La1 Mg8 (#139) by SevenNet-0 (machine-learned potential) (remark: doubtful: it relaxed to a cell whose proportions differ from the given one's by over 8%) => average volume per atom 25.2 Å3/atom
La7 Mg1 (#225), neutral missing La atom (v_La) (next to 12 La), cell size N_atoms = 32 by DFT (PBEsol) => density of states N(E) averaged over approximately E_F ± 0.4 eV 1.339 states/eV per atom
Ba5 Ca1 (#38) by r2SCAN meta-GGA => density of states N(E) averaged over approximately E_F ± 0.2 eV 1.458 states/eV per atom
Ag2In2SeTe3 (C2) by MS0 (remark: doubtful: the gap is so narrow that the bands may be inverted) => CBM effective mass 0.03 m_0
Mg2GeO4 (Fddd), (001) surface, 8.1 Å film by HSE06 hybrid DFT => surface energy per unit area 1.11 J/m²
Br6 Mg2 Ni1 (#12), Cl on the Br site (Cl_Br) (next to 2 Mg and 1 Ni), 1/18 substitution by rVV10 => substitution energy E_sub -0.39 eV
MgHgS2 (Pmc21) by vdW-DF => CBM effective mass 0.18 m_0
Au2 Cu3 Sn1 (#5) by vdW-DF3-opt2 (remark: doubtful) => enthalpy of mixing ΔH_mix from the R32 end members Au5Sn and Cu5Sn -6.367 meV/atom